Simulation summary

At the rev-vdW-DF2 level, chromium sulfide chloride [Pmmn, orthorhombic] (-1% isotropic strain within the (001) plane) shows a directionally averaged hole effective mass (harmonic mean) of 0.400 mₑ, a maximum local spin moment of 2.873 Bohr magnetons, an E_MAE (easy axis > 0) of -0.013 meV atom⁻¹, a MAE density (easy axis if positive) of -0.107 MJ/m³, a local orbital moment on the most magnetic species of -0.020 Bohr magnetons and an E(ε) − E(0) of 1.967 meV atom⁻¹. At the SOGGA11 level, FePt3Pd12 [P4/mmm, tetragonal] (at 10 GPa) shows a magnetic moment per atom of 0.32 Bohr magnetons per atom. At the r2SCAN level, Ba2SrCaS4 [P-1, triclinic] shows a calculated band gap Eg of 2.55 eV. According to DD-PBE0, C4F12O5Sb2 [C2/c, monoclinic] has a calculated band gap Eg of 9.54 eV. At the PBEsol level, CrPt9Ag2 [P4/mmm, tetragonal] (collinear AFM, moments changing sign from one (100) plane to the next) shows a cell volume per atom of 15.0 Å³ per atom. According to rVV10, FeNb2S6 [Cm, monoclinic] (+0.8% uniaxial deformation along [010]) (remark: doubtful) has a me* of 0.54 mₑ. According to PET-MAD-S 1.6 (machine-learned potential), MgGeS2 [P4/mmm] has a bulk modulus K of 70 GPa. According to r2SCAN, Ru7Ni [Fm-3m, cubic] has a formation energy per atom of 0.17 eV per atom. According to HSE06, Ba2Zn2GeSn [P-6m2, hexagonal] (+3% uniaxial deformation along [0001]) has an electronic DOS in a window of about ±0.2 eV centered on the Fermi energy of 0.205 states/eV per atom. According to r2SCAN, Cs2KMoCl6 [Fm-3m, cubic] has a maximum local spin moment of 2.496 Bohr magnetons, a Hill-averaged Poisson ratio of 0.290, a polycrystalline longitudinal sound velocity of 3.306 km/s, a transverse acoustic velocity vT in polycrystalline form of 1.799 km/s and a Debye temperature derived from elastic moduli of 188.6 K. At the PBEsol+DMFT level, CoNiAgAl3 [I4/mmm, tetragonal] (I4/mmm configuration, 100% heteroatomic pairs) shows a maximum long-time d-shell magnetic moment in the paramagnetic phase of 0.292 Bohr magnetons, an instantaneous d-shell moment (maximum over sites) of 1.320 Bohr magnetons and a quasiparticle mass enhancement factor m*/mb of 1.356. According to r2SCAN+D3(BJ), MnRhO4 [P2_1, monoclinic] (remark: doubtful) has a magnetic moment per atom of 0.33 Bohr magnetons per atom. At the HSE06 level, Ir4SiGe [Pmn2_1, orthorhombic] ([100], [001] shear strain component = +3.6%) shows a calculated band gap Eg of 0.00 eV. According to LDA, TiMoS2Te2 [P-6m2] (+1.5% biaxial strain in the (0001) plane) (remark: doubtful: the smearing may have much effect on the result) has an electronic DOS in a window of about ±0.2 eV centered on the Fermi energy of 0.638 states/eV per atom and a maximum local spin moment of 0.000 Bohr magnetons. At the AM05 level, AuZnAs [P4/nmm] (remark: doubtful: it includes the strain energy of another functional's geometry) shows a ΔE relative to the F-43m configuration of 67.85 meV atom⁻¹. According to MS0, Nb2Ga [I4/mmm, tetragonal] has a cell volume per atom of 16.9 Å³ per atom. At the r2SCAN level, B2 RuGa [Pm-3m] (+0.75% biaxial strain in the (001) plane) shows a density of 10.43 g cm⁻³, a mean distance to the closest neighbouring atom of 2.604 Å, a shortest Ga–neighbor distance in the first coordination shell of 2.604 Å, a largest Ga–ligand distance in the first coordination shell of 2.604 Å and an ε⊥ (normal to the (001) plane) of -0.773 %. According to r2SCAN, Mg2Y2O5 [P63/mmc] has a cell volume per atom of 14.2 Å³ per atom. According to PET-OMAD-S (machine-learned potential), TaSi3CGe3 [P3m1] has a lowest zone-center optical phonon frequency (negative if imaginary) of 51.10 cm^-1. At the r2SCAN level, Sc5In4Ge [P4/mmm, tetragonal] shows a cell volume per atom of 21.7 Å³ per atom. According to PBEsol, GaAl5P4As2 [Cm, monoclinic] has a cell volume per atom of 21.2 Å³ per atom. According to PET-OMat-S (machine-learned potential), PtNi7 [Cmmm, orthorhombic] ((001) plane strained biaxially by +2.4%, remaining dimensions unchanged) has an E(ε) − E(0) of 17.25 meV atom⁻¹ and a half-trace of the in-plane stress tensor (compression negative) of 9.408 GPa. At the optB88-vdW level, TiVGe2Si2 [F222, orthorhombic] shows an electronic DOS in a window of about ±0.2 eV centered on the Fermi energy of 0.430 states/eV per atom. According to HSE06, TlGaF6 [R-3, rhombohedral] has a lattice constant a of 5.309 Å, a unit-cell edge length c of 14.07 Å, a density of 5.627 g cm⁻³, a mean distance to the closest neighbouring atom of 1.932 Å, a shortest Tl–neighbor distance in the first coordination shell of 2.164 Å and a largest Tl–ligand distance in the first coordination shell of 2.164 Å.